- Si: silicon with 1 Cu and 2 H added, and 1 Si removed, in charge state −1, structure a568a3: PBEsol E − E_initial 0.73 eV